crystal, case, functional, remark, result
a free-standing (001) film of 6 cation layers cut from monoclinic (P21/c) ZrO2, "2×1 cell, bare, doped with 2 Al for Zr and 1 O vacancy per 54 Å² cell, dopants in the second cation layer", LDA on r2SCAN+rVV10 geometries, not checked against measurements, solution energy (taking up corundum and giving off monoclinic ZrO2) 0.894 eV per Al; change on doping in the vacuum-level step (face near the dopants minus far face) 0.47 eV
"slab model of the monoclinic HfO2 (111) surface (P21/c, free-standing, 6 cation layers)", "bare, doped with 2 Al for Hf and 1 O vacancy per 49 Å² cell, dopants in the second cation layer", one-shot HSE06 on r2SCAN+rVV10 orbitals and geometries, not checked against measurements, solution energy (taking up corundum and giving off monoclinic HfO2) 1.008 eV per Al
freestanding rutile-type TiO2 (P42/mnm) nanosheet with (110) faces and a thickness of 6 cation layers, "2×1 cell, bare, doped with 1 Al for Ti and 1 F for O per 38 Å² cell, dopants in the outermost cation layer", LDA on r2SCAN+rVV10 geometries, not checked against measurements, solution energy (taking up corundum and HF and giving off rutile TiO2 and H2O) -0.528 eV per Al; change on doping in the vacuum-level step (face near the dopants minus far face) -0.07 eV